Simulation summary

Calculations on the LiVF6(100) surface [C2/m, No. 12] (11.3 Å thin film) with hybrid DFT (HSE06) yield a VBM depth below vacuum of 11.38 eV.
With HISS, we obtain for the (101) surface of K2MnCl4Br2 [I4/mmm] (22.6 Å film) a VBM depth below vacuum of 7.66 eV.
With MVS, we obtain for a 2D sheet of Ga3TeSeS (remark: doubtful) a VBM depth below vacuum of 5.91 eV.
Calculations on the (11-20) surface of HgZn2S2Se [P3m1] (9.9 Å film) with HISS+SOC yield a VBM depth below vacuum of 6.64 eV.
With hybrid DFT (HSE06), we obtain for the (100) surface of BaH2TeO2F4 [Pmn21] (8.2 Å film) a VBM depth below vacuum of 7.94 eV.
With HISS, we obtain for a 2D sheet of Ga2Te5 [Cmc2_1, No. 36] (number of layers: 1) a VBM depth below vacuum of 5.47 eV.
Calculations on the SrV2O6(010) surface [C2/m, No. 12] (3.6 Å thin film) with MS0 yield a VBM depth below vacuum of 7.13 eV.
With hybrid DFT (HSE06), we obtain for the HgGa2Se2(010) surface [C2/m, No. 12] (5.6 Å thin film) a VBM depth below vacuum of 5.39 eV.
With HSEsol, we obtain for a 2D sheet of MnPt3O8 [R-3m, No. 166] (number of layers: 1) (remark: not the ground state) a VBM depth below vacuum of 8.54 eV.
With DFT (r2SCAN), we obtain for the NaAg2Cl3(100) surface [I4/mmm, No. 139] (5.8 Å thin film) a VBM depth below vacuum of 5.56 eV.
Calculations on the SrAgBi(110) surface [F-43m, No. 216] (10.0 Å thin film) with hybrid DFT (HSE06) yield a VBM depth below vacuum of 3.91 eV.
Calculations on the ScBiO3(100) surface [Pnma, No. 62] (11.7 Å thin film) with DFT (LDA) yield a VBM depth below vacuum of 5.95 eV.
Calculations on a (101) film of PtTe (about 14 Å thick, with S for the outermost Te) with DFT-PBEsol yield a VBM depth below vacuum of 5.33 eV.
With hybrid DFT (HSE06), we obtain for the (010) surface of In3SbS6 [P21/m] (3.8 Å film) a VBM depth below vacuum of 6.77 eV.
Calculations on a film, in (001) orientation, of In2HfO5 (roughly 11 angstroms thick, using the ordered phase's crystallographic axes, outermost indium atoms replaced by vanadium) with vdW-DF yield a VBM depth below vacuum of 3.95 eV.
Calculations on the SrPb2F6(001) surface [Immm, No. 71] (18.6 Å thin film) with hybrid DFT (HSE06) yield a VBM depth below vacuum of 7.10 eV.